Relaxed structures from a DFT study of the reaction F* + H* → HF(g) (recombinative desorption) at the two atoms of one dimer (Ge-F and Ge-H) on otherwise Cl-covered Ge(001)-2×1

They can include metastable forms and reference structures, such as a clean host or a free molecule. Learned potentials proposed many of the starting structures, and made any amorphous part.

A slab (Cl14FGe112H33), relaxed in r2SCAN+rVV10 with the first 64 atoms held:
160
Lattice="16.001 0 0 0 16.001 0 0 0 25" pbc="T T F"
H 2 0.829 6
H 6 0.829 6
H 10.001 0.829 6
H 14.001 0.829 6
H 2 3.171 6
H 6 3.171 6
H 10.001 3.171 6
H 14.001 3.171 6
H 2 4.829 6
H 6 4.829 6
H 10.001 4.829 6
H 14.001 4.829 6
H 2 7.171 6
H 6 7.171 6
H 10.001 7.171 6
H 14.001 7.171 6
H 2 8.83 6
H 6 8.83 6
H 10.001 8.83 6
H 14.001 8.83 6
H 2 11.172 6
H 6 11.172 6
H 10.001 11.172 6
H 14.001 11.172 6
H 2 12.83 6
H 6 12.83 6
H 10.001 12.83 6
H 14.001 12.83 6
H 2 15.172 6
H 6 15.172 6
H 10.001 15.172 6
H 14.001 15.172 6
Ge 2 2 7
Ge 6 2 7
Ge 10.001 2 7
Ge 14.001 2 7
Ge 2 6 7
Ge 6 6 7
Ge 10.001 6 7
Ge 14.001 6 7
Ge 2 10.001 7
Ge 6 10.001 7
Ge 10.001 10.001 7
Ge 14.001 10.001 7
Ge 2 14.001 7
Ge 6 14.001 7
Ge 10.001 14.001 7
Ge 14.001 14.001 7
Ge 0 2 8.414
Ge 4 2 8.414
Ge 8.001 2 8.414
Ge 12.001 2 8.414
Ge 0 6 8.414
Ge 4 6 8.414
Ge 8.001 6 8.414
Ge 12.001 6 8.414
Ge 0 10.001 8.414
Ge 4 10.001 8.414
Ge 8.001 10.001 8.414
Ge 12.001 10.001 8.414
Ge 0 14.001 8.414
Ge 4 14.001 8.414
Ge 8.001 14.001 8.414
Ge 12.001 14.001 8.414
Ge 4.029 0 9.823
Ge 7.975 0 9.824
Ge 12.028 0 9.823
Ge 15.974 0 9.823
Ge 4.028 4 9.823
Ge 7.973 4 9.823
Ge 12.027 4 9.822
Ge 15.972 4.001 9.824
Ge 4.028 8 9.822
Ge 7.972 8.001 9.82
Ge 12.028 8 9.821
Ge 15.974 8.001 9.821
Ge 4.028 12.001 9.823
Ge 7.973 12.001 9.823
Ge 12.027 12.001 9.822
Ge 15.972 12.001 9.824
Ge 2.001 0 11.159
Ge 10.002 0 11.164
Ge 2 4 11.159
Ge 10.001 4 11.161
Ge 2 8.001 11.158
Ge 9.999 8 11.155
Ge 2 12.001 11.159
Ge 10.001 12.001 11.161
Ge 6.002 0 11.31
Ge 14.001 0 11.309
Ge 6.001 4.002 11.311
Ge 13.998 4.003 11.312
Ge 6 8.001 11.308
Ge 14.002 8 11.307
Ge 6.001 12 11.311
Ge 13.998 11.998 11.312
Ge 2.001 2 12.535
Ge 10.003 2.002 12.541
Ge 2.001 6 12.533
Ge 10 6.002 12.53
Ge 2.001 10.001 12.533
Ge 10 9.998 12.531
Ge 2.001 14.001 12.535
Ge 10.002 13.999 12.54
Ge 6.002 2.001 12.767
Ge 14.001 2 12.765
Ge 6.003 6.003 12.766
Ge 13.993 6.004 12.768
Ge 6.003 9.998 12.766
Ge 13.993 9.996 12.768
Ge 6.001 14.001 12.766
Ge 14.001 14.001 12.765
Ge 0.09 2 14.078
Ge 3.911 2 14.079
Ge 8.09 2.001 14.083
Ge 11.915 2.002 14.085
Ge 0.088 5.999 14.073
Ge 3.91 6.001 14.078
Ge 8.094 6.002 14.078
Ge 11.9 6.03 14.079
Ge 0.088 10.001 14.073
Ge 3.91 10 14.079
Ge 8.093 10 14.078
Ge 11.9 9.971 14.079
Ge 0.089 14 14.078
Ge 3.911 14.001 14.079
Ge 8.089 14.002 14.083
Ge 11.915 13.999 14.085
Ge 0.74 -0.001 15.333
Ge 3.261 0 15.335
Ge 8.74 0 15.337
Ge 11.262 0 15.339
Ge 0.739 4.001 15.331
Ge 3.261 4.001 15.334
Ge 8.745 4.003 15.33
Ge 11.267 4.016 15.321
Ge 0.737 7.999 15.327
Ge 3.261 8.001 15.337
Ge 8.79 8.001 15.314
Ge 0.739 11.999 15.332
Ge 3.26 12.001 15.334
Ge 8.745 11.998 15.33
Ge 11.266 11.985 15.321
Ge 11.294 8.001 15.388
H 11.818 8 16.824
F 8.16 8.002 16.938
Cl 11.999 4.066 17.348
Cl 4.017 8.001 17.349
Cl 15.957 8 17.336
Cl 11.999 11.936 17.348
Cl -0.001 0 17.352
Cl 3.999 0 17.355
Cl 8.004 0 17.359
Cl 11.995 0 17.361
Cl 0.004 4.002 17.354
Cl 3.993 4 17.355
Cl 8.013 4.034 17.353
Cl 0.004 11.999 17.354
Cl 3.991 12.004 17.357
Cl 8.012 11.968 17.351
